- Al3Cu2RhHf3 (P31m, trigonal), rhodium-site silver, 1 in every 6 substituted: HSE06 density of states within about 0.4 eV of the Fermi level 0.434 states/eV per atom
- NbTa7C8 (P2/m, monoclinic): r2SCAN density of states within about 0.4 eV of the Fermi level 0.296 states/eV per atom
- UB2 (P6/mmm), neutral B vacancy, 36-atom cell: HSE12s density of states within about 0.4 eV of the Fermi level 0.617 states/eV per atom
- ZnRu6Si5 (C2/m, monoclinic), silicon-site arsenic (site 1 of 3), 1 in every 10 substituted: r2SCAN+rVV10 density of states within about 0.4 eV of the Fermi level 0.250 states/eV per atom
- Rh2Ti2Y (I4/mmm, tetragonal): BLYP density of states within about 0.4 eV of the Fermi level 0.925 states/eV per atom
- Co2HfSi2 (I4/mmm), Sb substituting for Si, 1 in 10: r2SCAN density of states within about 0.4 eV of the Fermi level 0.523 states/eV per atom
- NiYbSb half-Heusler, nickel-site copper, 1 in every 8 substituted: PBEsol (remark: doubtful) density of states within about 0.4 eV of the Fermi level 4.514 states/eV per atom, net spin moment of the cell 2.643 μB
- Mg2TiSn (P4/mmm), In substituting for Mg, 1 in 16: r2SCAN density of states within about 0.4 eV of the Fermi level 0.596 states/eV per atom
- TaSnS4 (P21/m), Sb substituting for Ta, 1 in 4: MGGAC density of states within about 0.4 eV of the Fermi level 0.244 states/eV per atom
- TiV5Sb2 (P-4m2), neutral V-on-Ti antisite, 32-atom cell: PBEsol density of states within about 0.4 eV of the Fermi level 1.069 states/eV per atom
- SrInB2O6 (R-3): vdW-DF-C09 density of states within about 0.4 eV of the Fermi level 0.469 states/eV per atom
- TiSi2 (P3_212, trigonal), silicon-site nickel, 1 in every 18 substituted: PBEsol density of states within about 0.4 eV of the Fermi level 0.556 states/eV per atom
- Cr (Pm-3n, cubic), substitutional yttrium impurity (12-fold site), 1 in every 32 substituted: LDA density of states within about 0.4 eV of the Fermi level 0.998 states/eV per atom
- Mo3W (Pm-3n, cubic), neutral hydrogen interstitial defect, 32 atoms per supercell: PBEsol density of states within about 0.4 eV of the Fermi level 0.615 states/eV per atom
- In2Ni2Ca (I4/mmm, tetragonal): PBEsol density of states within about 0.4 eV of the Fermi level 0.631 states/eV per atom
- AlV3C2 (P6_3/mmc, hexagonal), neutral aluminum antisite on the vanadium site (3-fold site), 48 atoms per supercell: HSE06 density of states within about 0.4 eV of the Fermi level 0.337 states/eV per atom
- D03-ordered AlFe3, iron-site platinum (next to 4 Al and 4 Fe), with 4.17% platinum: PBEsol density of states within about 0.4 eV of the Fermi level 0.928 states/eV per atom, spin polarisation near the Fermi level -22.10 %, net spin moment of the cell 45.14 μB, largest spin moment on one atom 2.387 μB
- Hf4S3Se4Te (P3m1, trigonal), hafnium-site zirconium (site 2 of 4), with 6.25% zirconium: LDA (remark: doubtful: the k-mesh, or the interpolation on it, may be too coarse) density of states within about 0.4 eV of the Fermi level 0.157 states/eV per atom
- Mn6Cr2Zr3Hf (R3m, rhombohedral): LDA density of states within about 0.4 eV of the Fermi level 1.206 states/eV per atom, spin polarisation near the Fermi level 10.93 %, largest spin moment on one atom 0.616 μB
- Ag2Pd5 (C2/c, monoclinic): HSE06 density of states within about 0.4 eV of the Fermi level 0.702 states/eV per atom
- InNi6V (P4/mmm, tetragonal), neutral nitrogen interstitial defect, 32 atoms per supercell: LDA density of states within about 0.4 eV of the Fermi level 0.737 states/eV per atom
- Ga6RhIr2 (P-3m1, trigonal), gallium-site silicon (next to 4 Ir), 1 in every 24 substituted: MS-PBEl density of states within about 0.4 eV of the Fermi level 0.419 states/eV per atom
- Mo2W3Nb2 (R-3m, rhombohedral), neutral tungsten antisite on the niobium site, 28 atoms per supercell: rev-vdW-DF2 density of states within about 0.4 eV of the Fermi level 0.466 states/eV per atom
- NbSe2 (P6_3/mmc, hexagonal): r2SCAN+D3(BJ) density of states within about 0.4 eV of the Fermi level 0.603 states/eV per atom
- Y5S7 (C2/m, monoclinic), sulfur-site selenium (site 2 of 4), 1 in every 21 substituted: HSE06 density of states within about 0.4 eV of the Fermi level 0.122 states/eV per atom
- HfPt3La2Ge4 (P-4m2, tetragonal), platinum-site aluminum (4-fold site), with 16.7% aluminum: HSE06 density of states within about 0.4 eV of the Fermi level 0.342 states/eV per atom
- Ta2NbWCo2 (Fmm2): PBEsol density of states within about 0.4 eV of the Fermi level 0.910 states/eV per atom
- Pt2RhY (P4/mmm, tetragonal), neutral platinum monovacancy, 32 atoms per supercell: r2SCAN+SOC density of states within about 0.4 eV of the Fermi level 0.821 states/eV per atom
- MoNbSe4, isolated sheet: optB88-vdW density of states within about 0.4 eV of the Fermi level 0.559 states/eV per atom
- Ba2GaAl (R3m), neutral Al vacancy, 28-atom cell: r2SCAN density of states within about 0.4 eV of the Fermi level 0.821 states/eV per atom
- Ga8Pd4Y (I4/mmm, tetragonal), gallium-site tin (14-fold site), with 12.5% tin: r2SCAN density of states within about 0.4 eV of the Fermi level 0.320 states/eV per atom
- Ni3Ta2 (P4/nmm, tetragonal): HSE06 density of states within about 0.4 eV of the Fermi level 0.328 states/eV per atom